Computed values

| compound | symmetry | system | theory | remark | result |
|---|---|---|---|---|---|
| intermetallic AuCu4In3 | P3m1 | - | PBEsol | - | formation energy 0.17 eV per atom |
| molybdenum zinc oxide (Mo2ZnO4) | Fd-3m | -0.75% strain applied along the [110] axis | WC | - | DOS within ~0.4 eV of EF 0.507 states/eV per atom |
| barium uranium chromium oxide (Ba2UCrO6) | Fm-3m | - | HSE06 | - | largest single-site spin moment (m_max) 2.416 Bohr magnetons |
| chalcopyrite CdGeAs2 | I-42d | (100) in-plane biaxial strain of -1.2% | PBEsol | - | strain energy 1.927 meV/atom; average of the two in-plane principal stresses (tension taken as positive) -1.013 GPa |
| yttrium niobium vanadium germanide (Y2Nb3VGe4) | C222 | - | PBEsol | - | DOS within ~0.2 eV of EF 0.361 states/eV per atom |
| lead cadmium fluoride (PbCdF4) | P4/mmm | at p = 15 GPa | PBEsol | - | conduction-band effective mass 0.42 m_e |
| Ba2InSnP | P21/m | - | r2SCAN | - | mean atomic volume 34.2 Å³/atom |
| double perovskite Sr2CaIrO6 | - | - | r2SCAN | not the ground state | formation energy -2.36 eV per atom |
| Pt2SiGe2 | R3m | - | LDA | - | DOS within ~0.2 eV of EF 0.412 states/eV per atom |
| Mg2In4AlZnSn4 | I222 | -0.5% biaxial strain in the (010) plane | r²SCAN+D3(BJ)+SOC | doubtful | DOS within ~0.4 eV of EF 0.338 states/eV per atom |
| indium copper sulfide (InCuS) | Pnma | - | MACE-MPA-0 (machine-learned potential) | doubtful: it relaxed to a cell whose proportions differ from the given one's by over 8% | bulk modulus 44 GPa |
| Au2InO4 | I41/a | - | MACE-MPA-0 (machine-learned potential) | - | single-crystal elastic constant C44 34.34 GPa; isotropic Poisson ratio (VRH) 0.349; longitudinal acoustic velocity (polycrystalline average) 4.051 km/s; polycrystalline transverse sound velocity 1.950 km/s; Debye temperature derived from elastic moduli 278.2 K |
| iron cobalt silicide (Fe2Co2Si) | R-3m | - | LDA | - | DOS within ~0.2 eV of EF 0.750 states/eV per atom; spin polarization P close to the Fermi level -25.30 %; G_VRH 110.6 GPa; Hill-averaged Young's modulus 288.8 GPa; single-crystal elastic constant C11 453.6 GPa; single-crystal elastic constant C12 181.6 GPa |
| W3Au | Pm-3n | - | LDA (VWN) | - | DOS within ~0.2 eV of EF 0.702 states/eV per atom |
| intermetallic DyIrInGa4 | P4/mmm | - | SevenNet-l3i5 (machine-learned potential) | - | bulk modulus 96 GPa |
| SnGe3Si10 | R3m | +2% biaxial strain in the (0001) plane, other dimensions held | PET-OMat-S (machine-learned potential) | - | strain energy 9.605 meV/atom; average of the two in-plane principal stresses (tension taken as positive) 3.396 GPa |
| YGaPbSi | P4/mmm | - | r2SCAN | - | mean atomic volume 22.2 Å³/atom |
| SrCu2GeO4 | I-42m | - | SevenNet-l3i5 (machine-learned potential) | without LO-TO splitting | maximum zone-center phonon frequency (no LO-TO splitting) 615 1/cm |
| AgIn3Sb2Se2 | P-4m2 | - | HSE06 | - | calculated minimum vertical band gap 0.168 eV |
| Ag2PbSnO4 | P-6m2 | - | LDA | doubtful: it includes the strain energy of another functional's geometry | formation energy -0.79 eV per atom |
| K7Au5Sb4O16 | P2 | - | PBEsol | - | density 6.641 g/cm3; average nearest-neighbor distance 2.148 angstrom; lattice constant a 7.668 angstrom; length of lattice vector b 7.064 angstrom; c 9.246 angstrom; conventional unit cell angle β 91.94 degrees |
| W2MoSe4Te2 | P-6m2 | - | vdW-DF-cx | doubtful: it includes the strain energy of another functional's geometry | formation energy -0.36 eV per atom |
| NiCd6 | R-3m | on the lattice of NiAg6 | SCAN+rVV10 | - | DOS within ~0.2 eV of EF 0.209 states/eV per atom |
| In5SnSb2AsTe | P1 | - | HSE06 | doubtful: it includes the strain energy of another functional's geometry | formation energy -0.24 eV per atom |